First-principles data

1. TcReZr₂ (Fm3̄m, no. 225), (110) slab: r2SCAN+rVV10 surface energy σ 2.75 J m⁻²
2. CdBa₂B₆O₁₂ (R3̄, no. 148), (101̄4) slab: r2SCAN+rVV10 surface energy σ 0.75 J m⁻²
3. InSc₃O (Pm3̄m, no. 221), (100) slab: r²SCAN surface energy σ 1.24 J m⁻²
4. W₂Sc (Fd3̄m, no. 227), (111) slab: r²SCAN surface energy σ 2.60 J m⁻²
5. inverse perovskite InLa₃O, (100) slab: r2SCAN+rVV10 surface energy σ 1.07 J m⁻²
6. hexagonal divanadium nitride, (112̄1) slab: r²SCAN surface energy σ 2.47 J m⁻²
7. NbZr₁₁Rb₂Te₈ (Cmmm, no. 65), (001) slab, differently terminated: r²SCAN surface energy σ 0.28 J m⁻²
8. PtLi₂Cl₆ (P3̄1m, no. 162), (0001) slab: r2SCAN+rVV10 surface energy σ 0.09 J m⁻²
9. Bi₂Pd (I4/mmm, no. 139), (001) slab: r2SCAN+rVV10 surface energy σ 0.37 J m⁻²
10. half-Heusler PbPdZr, (100) slab, differently terminated: r2SCAN+rVV10 (remark: may be polar) surface energy σ 1.81 J m⁻²
11. Pd₂ScSb (Fm3̄m, no. 225), (110) slab: r²SCAN surface energy σ 0.99 J m⁻²
12. ReTaO₆ (R3̄, no. 148), (011̄2) slab: r2SCAN+rVV10 surface energy σ 0.90 J m⁻²
13. CaPtAl4Si2 (P4/mmm), (001) surface, another cut: r²SCAN surface energy σ 0.94 J m⁻²
14. ZnRhY (Pnma, no. 62), (101) slab: r2SCAN+rVV10 surface energy σ 1.57 J m⁻²
15. Ce2ReN3 (Immm), (101) surface: r2SCAN+rVV10 surface energy σ 2.10 J m⁻²
16. BiPb₃ (Pm3̄m, no. 221), (221) slab: r2SCAN+rVV10 surface energy σ 0.45 J m⁻²
17. PtBa₃O (Cmcm, no. 63), (110) slab: r2SCAN+rVV10 surface energy σ 0.41 J m⁻²
18. La2BiO2 (I4/mmm), (103) surface: r2SCAN+rVV10 surface energy σ 0.87 J m⁻²
19. ScCaSi (I4/mmm, no. 139), (001) slab: r²SCAN surface energy σ 0.57 J m⁻²
20. cotunnite-type tantalum oxynitride, (100) slab: r²SCAN surface energy σ 0.87 J m⁻²
21. beta-uranium disilicide (P6/mmm, no. 191), (101̄1) slab: PBE surface energy σ 1.25 J m⁻²
22. Ba4Bi3 (I-43d), (110) surface: PBE surface energy σ 0.39 J m⁻²
23. Be₄P₆N₁₂Se (I4̄3m, no. 217), (100) slab, differently terminated: r²SCAN (remark: may be polar) surface energy σ 2.77 J m⁻²
24. AuK₂ (I4/mcm, no. 140), (101) slab: PBE (remark: perhaps lowered by a distortion) surface energy σ 0.14 J m⁻²
25. CdZr₂C (P6₃/mmc, no. 194), (0001) slab: r2SCAN+rVV10 surface energy σ 1.59 J m⁻²
26. Rh₂SrB₂ (Fddd, no. 70), (111) slab: r²SCAN surface energy σ 1.22 J m⁻²
27. GaMgPr (P6̄2m, no. 189), (213̄1) slab: r²SCAN surface energy σ 1.12 J m⁻²
28. ThAs2 (Pnma), (101) surface: r2SCAN+rVV10 surface energy σ 1.30 J m⁻²
29. ferroselite (iron diselenide), (110) slab, treated as non-magnetic: r2SCAN+rVV10 (remark: may be polar) surface energy σ 1.44 J m⁻²
30. AlOI (aluminium oxyiodide) (Pca2₁, no. 29), (120) slab: r2SCAN+D4 surface energy σ 0.20 J m⁻²
31. scheelite-type samarium vanadate, (123) slab: r²SCAN surface energy σ 1.08 J m⁻²
32. Pt₃TcB (P3m1, no. 156), (101̄0) slab: r²SCAN surface energy σ 1.35 J m⁻²